In2Ga3As3Sb2 (Imm2), (100) surface, 4.2 Å film by DFT-PBEsol -> theoretical band gap 1.2 eV